Computed values

formula; symmetry; system; functional; remark; result; experimental value
gas-phase dissociative ionization e⁻ + i-C4H10 → iBu + H⁺ + 2 e⁻; -; parent molecule: isobutane; CCSD(T)//ωB97X-D3(BJ); -; thermochemical onset at 0 K 17.92 eV; -
amorphous InGaZnO₄ (a-InGaZnO₄); -; "In atom (with a share of the trapped electrons; neighbours O at 2.13, 2.18, 2.22 and 2.23 Å; nearest metal Ga at 2.63 Å; 2.56 Å from the defect) at interstitial H (charge -1; as a hydroxyl; nearest metals Zn at 2.3 Å, Ga at 2.3 Å, In at 2.6 Å, Ga at 2.7 Å and Ga at 3.2 Å)"; LAK ΔSCF on r2SCAN geometries; "not checked against measurements; a learned potential made the glass; it may ionize in a larger cell; metals trap two of the electrons, and in HSE06 such forms are almost never as stable as charge +1; includes a lasting rearrangement of the glass; without the cell's charged background, about 0.2 eV higher per unit of positive charge"; EB(In 3d) − ⟨EB(In 3d, defect-free film)⟩ -0.50 eV; -
step in which adsorbed RuF₂ and adsorbed H react to give adsorbed RuF and adsorbed HF on Ru(0001); -; -; RPBE//rev-vdW-DF2; a lower path, on which other bonds change too, may exist; activation barrier from reactants adsorbed at infinite separation 1.08 eV; -
gaseous RuI4; -; name: ruthenium tetraiodide; B2GP-PLYP-D3(BJ)//ωB97X-D3(BJ); -; "electronic energy of the triplet state with respect to the singlet state 0.62 eV; quintet-state electronic energy relative to the singlet state 0.67 eV"; -
methylated a-SiO₂ (SiOCH model) with 2.8 Si-CH₃ and 1.4 OH per nm²; -; "reaction toluidine → C7H8N* + H* (by N-H scission, opening one of the surface's Si-O bonds; toluidine = p-toluidine), 1.45 nm² supercell"; HSE06-D3(BJ)//r2SCAN+rVV10; "not checked against measurements; one patch of a glass that a learned potential made; the slab may have a lower form"; reaction energy with the products still adsorbed, referenced to the separated reactants 0.32 eV; -
Si(001)-2×1 with adsorbed H on all spectator sites; -; band of the antisymmetric Si-Cl stretch of Cl bonded to Si (one mode per cell) at the reacting site after the step SiCl2(g) → SiCl2* (at the two atoms of one dimer (bare Ge and bare Ge)), cell area 2.4 nm²; rev-vdW-DF2; "not checked against measurements; the product may have lower forms"; IIR per cell (E ⊥ surface) 0.0 km/mol; -
clean RuAl(110) slab; -; intact adsorbed (2,4-dimethylpentadienyl)(ethylcyclopentadienyl)ruthenium, surface coverage 1.00 nm⁻²; r2SCAN on r2SCAN+rVV10 geometries; partly dissociated, with a bond stretched by over 18%; electron work function (EWF) with adsorbate 3.41 eV; -
gas-phase dissociative electron attachment e⁻ + Ti(OMe)2 → Ti(OMe)⁻ + OCH3; -; -; B2GP-PLYP-D3(BJ)//ωB97X-D3(BJ); not checked against measurements; thermochemical onset at 0 K 4.42 eV; -
amorphous In-Ga-Zn-O (In:Ga:Zn = 1:3:6); -; "Zn atom (neighbours O at 1.90, 2.00 and 2.00 Å; nearest metal Zn at 2.84 Å; 1.88 Å from the defect) at an O vacancy (charge +1; the missing O was bonded to 1 Ga and 3 Zn; nearest metals Zn at 1.7 Å, Zn at 1.9 Å, Zn at 2.2 Å, Zn at 2.9 Å and Ga at 2.9 Å)"; r²SCAN; "a learned potential made the glass; this form is never the stable one in HSE06"; "local s spin magnetization inside the PAW sphere 0.023 electrons; atomic p spin population (PAW sphere) 0.025 electrons; d-projected spin population within the atomic PAW sphere 0.010 electrons"; -
freestanding HfO₂ membrane with (011) faces and 12 cation layers, derived from the polar oIII polymorph (Pca2_1); -; polar along c, added OH⁻/H⁺ ion pairs at 1 per 37 Å² cell, anion on the positive face and cation on the negative; r2SCAN+rVV10; not checked against measurements; "effective co-ordination number of cation layer 7, counting inwards from the face with positive bound polarisation charge 6.8; effective co-ordination number of cation layer 8, counting inwards from the face with positive bound polarisation charge 6.8; effective co-ordination number of cation layer 9, counting inwards from the face with positive bound polarisation charge 6.8; effective co-ordination number of cation layer 10, counting inwards from the face with positive bound polarisation charge 6.7; effective co-ordination number of cation layer 11, counting inwards from the face with positive bound polarisation charge 6.9; effective co-ordination number of cation layer 12, counting inwards from the face with positive bound polarisation charge 5.3"; -
osmium monosilicide; Pm-3m; -; RPBE; "not checked against measurements; uses lower magnetic states in which it wasn't relaxed"; "Schottky formation energy per f.u. (isolated vacancies) 1.93 eV; E_f of an antisite pair at infinite separation 6.58 eV; Os Frenkel pair formation energy for well-separated defects 8.84 eV; Si Frenkel pair formation energy for well-separated defects 7.04 eV"; -
dissociative (e,2e) ionization of gas-phase HfCl₃(NH₂) to NH₂⁺ and neutral HfCl₃; -; -; ωB97M-V//ωB97X-D3(BJ); not checked against measurements; thermochemical onset at 0 K 15.77 eV; -
gas-phase dissociation AlMe2(CH2SiMe3)⁻ → AlMe2⁻ + CH2SiMe3; -; -; ωB97M-V//ωB97X-D3(BJ); "not checked against measurements; the ion is at best metastable"; 0 K dissociation energy 2.72 eV; -
amorphous In-Ga-Zn oxide (In:Ga:Zn = 4:2:3); -; "O atom (bonded to 2 In and 2 Zn; 3.63 Å from the defect) at an O vacancy (charge +2; the missing O was bonded to 2 In, 1 Ga and 1 Zn; nearest metals Zn at 2.0 Å, In at 2.3 Å, In at 2.4 Å, Ga at 2.5 Å and Ga at 2.7 Å)"; r²SCAN; "not checked against measurements; a learned potential made the glass; without the cell's charged background, about 0.2 eV higher per unit of positive charge; with the core hole its sign may differ"; "initial-state O 1s core-level shift (CLS) from the mean O binding energy in the defect-free film 0.37 eV; O 1s BE shift (initial state only, same atom, defective minus pristine) 0.02 eV"; -
B-substituted wurtzite Al₀.₆₇Sc₀.₃₃N (16.7% cation-site substitution); -; -1% biaxially strained (0001) film, disorder represented by a single Al₂₄Sc₁₆B₈N₄₈ SQS, concerted polarization flip through the flat-layered hexagonal structure; r2SCAN+rVV10; "this method missed its lab check; real films switch at far lower fields"; "Ec,int from the path's maximum slope, forward direction 37.8 MV/cm; ideal coercive field from the steepest point of the switching energy profile, backward 23.7 MV/cm"; -
isolated system of one neutral molybdenum atom and one neutral silver atom; -; lowest electronic state found, head-on collision, vs. center-of-mass energy; scalar-relativistic LDA; not checked against measurements; "minimum interatomic separation R_min in a collision at 1 eV 1.959 Å; minimum interatomic separation R_min in a collision at 3 eV 1.855 Å; minimum interatomic separation R_min in a collision at 10 eV 1.659 Å; minimum interatomic separation R_min in a collision at 30 eV 1.426 Å; minimum interatomic separation R_min in a collision at 100 eV 1.153 Å; minimum interatomic separation R_min in a collision at 300 eV 0.919 Å"; -
gas-phase reaction GeEtCl3 → GeHCl3 + C2H4; -; -; PBE0-D3(BJ); -; "imaginary frequency of the transition state (absolute value) 846 cm^-1; breaking C-H bond length in the transition state 1.806 Å; breaking Ge-C bond length in the transition state 2.072 Å; length of the incipient Ge-H bond at the first-order saddle point 1.622 Å"; -
the gas-phase dissociative electron attachment e⁻ + MeNO2 → CH2NO2⁻ + H; -; parent molecule: nitromethane; B2GP-PLYP-D3(BJ)//ωB97X-D3(BJ); not checked against measurements; thermochemical onset at 0 K 1.80 eV; -
near-interfacial nitrogen vacancy in the Si₃N₄/Si(111) system; -; d = 2.2 Å from interface 2 into a-Si₃N₄, local coordination 3 × Si; HISS; "one site in one model; the same calculation in HSE06 missed its lab check"; U_eff (q = 0) -1.55 eV; -
a free-standing (11-20) film of 6 cation layers cut from α (corundum, R-3c) Al2O3; -; indexed on a 4.8 × 4.8 × 13.0 Å cell, with 5 H2O taken up on each face per 36 Å² cell; r2SCAN+rVV10; "not checked against measurements; some molecules are loosely bound and turn easily; sensitive to the arrangement of H"; "absolute vacuum-level difference between the two surfaces 0.00 eV; shift in bulk-based ionization potential from the bare-slab value (averaged over both surfaces) -1.51 eV"; -
the reaction MoH2* → MoH* + H* on Mo(111); -; -; harmonic transition-state theory on r2SCAN+rVV10//rev-vdW-DF2; the same calculation in rev-vdW-DF2 missed its lab check on barriers; "log10 of the forward rate constant in s⁻¹ at 200 °C 9.8; log10 of the forward rate constant in s⁻¹ at 300 °C 10.5; log10 of the forward rate constant in s⁻¹ at 400 °C 10.9; log10 of the reverse rate coefficient in s⁻¹ per surface site at 300 °C, for unit coverages of the reacting species 11.3"; -
gas-phase dissociative ionization e⁻ + i-C3F7 → C3F6⁺ + F + 2 e⁻; -; parent molecule: heptafluoroisopropyl radical; B2GP-PLYP-D3(BJ)//ωB97X-D3(BJ); not checked against measurements; thermochemical onset at 0 K 13.19 eV; -
clean bixbyite In₂O₃(111) surface; -; "Cl atom (in ClMoO2; bonded to Mo) of reacted MoO2Cl2 (split into ClMoO2 (on In and O) and Cl (on In)), surface coverage 0.56 nm⁻²"; r2SCAN on r2SCAN+rVV10 geometries; other products may be lower; "Bader atomic charge q(Cl) in the electronic ground state -0.48 e; Bader charge on Cl in the core-hole state, including the charge of the hole 0.14 e; adsorbate Bader electron gain in the core-hole state (overstates charge transfer) 0.29"; -
the gas-phase dissociative electron attachment e⁻ + C2F5CH=CH2 → CH2CHCF2⁻ + CF3; -; parent molecule: 3,3,4,4,4-pentafluoro-1-butene; ωB97M-V//ωB97X-D3(BJ); not checked against measurements; thermochemical onset at 0 K 2.94 eV; -
tetragonal tin(II) oxide; -; vanadium atom occupying a Sn lattice site; r2SCAN+rVV10; -; "number of unpaired electrons (q = +1) 2; number of unpaired electrons (q = 0) 3; m_loc(V), q = +1, PAW-sphere projection 1.88 μ_B; m_loc(V), q = 0, PAW-sphere projection 2.37 μ_B"; -
amorphous In-Ga-Zn oxide (In:Ga:Zn = 10:1:1); -; "In atom (bonded to 5 O; to 6 O without the defect; 2.36 Å from the defect) at an O vacancy holding one H (charge +1; as H on metal; the missing O was bonded to 3 In; nearest metals In at 2.1 Å, In at 2.3 Å, In at 2.4 Å, In at 2.9 Å and Zn at 3.2 Å)"; r²SCAN; "such values missed their lab check, which had only other elements; a learned potential made the glass"; "indium-115 quadrupolar coupling C_Q -212 MHz; quadrupolar asymmetry parameter ηQ 0.46"; -
gas-phase reaction AlH(CH3)2 → AlH(CH2) + CH4; -; -; CCSD(T)//PBE0-D3(BJ); not checked against measurements; ΔHr(T = 298 K) 254.8 kJ mol⁻¹; -
Ga₂PtLi; Fm-3m; -; PBEsol; -; unit-cell edge length a 6.086 Å; a = 6.055 Å (filled CaF2 type)
amorphous Si3N4 with 4.3 NH2 and 4.3 NH per nm²; -; "reaction Mo(CO)6 → MoC6O6(NH2)* (in which the surface's Si-N bond parts, with what it took from the surface in brackets) at a full inhibitor layer of butanoic acid (bound by nPrCOOH + NH2* → C4H7O2* + NH3; 4.3 per nm²), less one molecule per cell,, 1.16 nm² cell"; optB88-vdW//r2SCAN+rVV10; "not checked against measurements; its edge-sharing tetrahedra may be unusually reactive; one patch of a glass that a learned potential made; the slab has a lower form"; "transition-state energy relative to the separated reactants 1.05 eV; activation barrier from the adsorbed state 1.87 eV; inhibitor-induced shift in transition-state energy (inhibited minus uninhibited surface, each at its best site) 0.15 eV; reaction energy with the products still adsorbed, referenced to the separated reactants -0.43 eV"; -
CH₃CHCH₂ on the (0001) surface of cobalt; -; -; detailed balance with unit sticking on optB88-vdW//rev-vdW-DF2; the same calculation in rev-vdW-DF2 missed its lab check on binding energies; "log10(kd/s⁻¹) for desorption at 200 °C 6.4; log10(kd/s⁻¹) for desorption at 300 °C 8.3; log10(kd/s⁻¹) for desorption at 400 °C 9.7"; -
Ni2Si; Pnma; (011) surface, outer planes as cut: Ni2/Si2/Si2/Ni2 at depths of 0.0/0.2/1.1/1.2 Å, axes: 5.0 × 3.7 × 7.0 Å; RPBE//rev-vdW-DF2; not checked against measurements; WF 4.78 eV; Ni2Si (Pnma): work function 4.9 eV
bare (-111) surface of monoclinic ZrO₂; -; "surface O atom (bonded to 3 Zr, and to Zr of the adsorbate; 0.5 Å below the adsorbate-free surface's top heavy atom; one of 2 alike) beside reacted Zr(NMe2)4 (split into C6H18N3Zr (on O and Zr) and C2H6N (on Zr)), surface coverage 0.75 nm⁻²"; r2SCAN ΔSCF on r2SCAN+rVV10 geometries; "its lab check passed, but had no case like this; other products may be lower"; "O 1s binding energy (referenced to the vacuum level of the adsorbate-free surface, calibrated to one measured line) 535.07 eV; O 1s core-level shift with respect to the substrate line -0.08 eV; initial-state term of ΔEB(O 1s) relative to the substrate line -0.02 eV; O 1s core-level shift from the substrate line (final-state part only) -0.06 eV"; -